First-principles data

1. the gas-phase reaction AlH3 + HF → AlH2F + H2: PBE0-D3(BJ) (remark: not checked against measurements; the reactants first form a complex; the barrier from the reactants' complex may be much higher) ΔH^‡ at 298 K for one step, referenced to isolated reactants -40.8 kJ mol⁻¹, activation entropy at 298 K and 1 bar for a single step, relative to separated reactants -122 J/(mol K)
2. tetragonal Sr2Pb3 (space group P4/mbm, #127), r2SCAN lattice parameters and atomic positions: HSE06 + Boltzmann transport with a constant mean free path (remark: not checked against measurements) transverse Lorentz-force magnetoresistance Δρ/ρ (mean over three axes, B × MFP = 100 T nm) 2.6 %, transverse Lorentz-force magnetoresistance Δρ/ρ (mean over three axes, B × MFP = 1000 T nm) 43 %, orbital contribution to the longitudinal magnetoresistance at Bλ = 100 T nm, averaged over x, y and z 1.2 %, orbital contribution to the longitudinal magnetoresistance at Bλ = 1000 T nm, averaged over x, y and z 17 %
3. gas-phase reaction ZrF4(NH2Me) → ZrF4 + MeNH2: a collision-limit estimate on ωB97M-V//PBE0-D3(BJ) (remark: not checked against measurements) log10 of the upper limit to the high-pressure-limit rate constant (s⁻¹) at 200 °C 6.0, log10 of the upper limit to the high-pressure-limit rate constant (s⁻¹) at 300 °C 8.0, log10 of the upper limit to the high-pressure-limit rate constant (s⁻¹) at 400 °C 9.4
4. amorphous In-Ga-Zn oxide (In:Ga:Zn = 2:2:1), O atom (bonded to 1 In, 1 Ga and 1 Zn; 3.04 Å from the defect) at interstitial H (charge +1; as a hydroxyl; nearest metals Zn at 2.4 Å, In at 2.6 Å, In at 2.7 Å, Zn at 2.8 Å and Ga at 2.9 Å): r2SCAN (remark: not checked against measurements; a learned potential made the glass; without the cell's charged background, about 0.2 eV higher per unit of positive charge; with the core hole its sign may differ) O 1s binding energy shift without final-state effects, relative to the O average in the defect-free film -0.15 eV, initial-state O 1s core-level binding energy shift relative to the same atom in the defect-free structure 0.10 eV
5. amorphous In-Ga oxide (In:Ga = 1:2), Ga atom (neighbours O at 1.82, 1.87 and 1.90 Å; nearest metal Ga at 3.11 Å; 1.67 Å from the defect) with the most spin in its sphere at an O vacancy (charge +1; the missing O was bonded to 1 In and 2 Ga; nearest metals Ga at 1.7 Å, In at 2.1 Å, Ga at 2.5 Å, In at 3.1 Å and Ga at 3.6 Å): r2SCAN (remark: a learned potential made the glass; this form is never the stable one in HSE06) atomic s spin population ρs in the PAW sphere 0.072 electrons, atomic p spin population (PAW sphere) 0.087 electrons, on-site d spin population (PAW sphere) 0.008 electrons
6. H2 adsorbed on ethylbenzene-precovered Ru(0001) (1.3 PhEt/nm²), 1.59 nm² cell, PhEt: ethylbenzene: RPBE//rev-vdW-DF2 (remark: the same calculation in rev-vdW-DF2 missed its lab check on clean surfaces) adsorption energy ΔE_ads (exothermic negative) -0.24 eV
7. hydroxylated wurtzite ZnO(0001) with 5.6 bridging OH/nm², reaction OH* + aniline → NHPh* + H2O (surface group's replacement), surface cell area 1.08 nm²: transition-state theory on HSE06-D3(BJ)//r2SCAN+rVV10 (remark: not checked against measurements; a more strongly bound state lies off this path; the polar slab has an unscreened field; the product isn't quite the equation's; the products lie above the transition state) log10 of the surface reaction rate constant in s⁻¹, starting from the adsorbed state, at 100 °C 9.1, log10 of the surface reaction rate constant in s⁻¹, starting from the adsorbed state, at 200 °C 9.8, log10 of the surface reaction rate constant in s⁻¹, starting from the adsorbed state, at 300 °C 10.2, log10 of the surface reaction rate constant in s⁻¹, starting from the adsorbed state, at 400 °C 10.5
8. amorphous form of InGaZnO4, O atom (bonded to 2 Ga and 1 Zn; 3.66 Å from the defect) at interstitial H (charge -1; as a hydroxyl; nearest metals Ga at 2.4 Å, Ga at 2.5 Å, Zn at 2.8 Å, Ga at 2.9 Å and Ga at 3.1 Å): r2SCAN (remark: not checked against measurements; a learned potential made the glass; metals trap two of the electrons, and in HSE06 such forms are almost never as stable as charge +1; without the cell's charged background, about 0.2 eV higher per unit of positive charge; with the core hole its sign may differ) O 1s binding energy shift without final-state effects, relative to the O average in the defect-free film 0.13 eV, initial-state O 1s core-level binding energy shift relative to the same atom in the defect-free structure 0.06 eV